* reduced-density amorphous InGaZnO<sub>4</sub> (ρ = 5.24 g cm⁻³), O atom (bonded to 3 In and 1 Zn; 3.37 Å from the defect) at an O vacancy holding one H (charge -1; as H on metal; the missing O was bonded to 2 In and 1 Zn; nearest metals In at 1.6 Å, In at 1.8 Å, Zn at 2.2 Å, Zn at 2.6 Å and In at 3.4 Å): HSE06 on r2SCAN geometries (remark: such values missed their lab check; a learned potential made the glass; metals trap two of the electrons, and in HSE06 such forms are almost never as stable as charge +1; the sign means little, as η is near 1) nuclear quadrupole coupling constant C_Q of ¹⁷O -3.68 MHz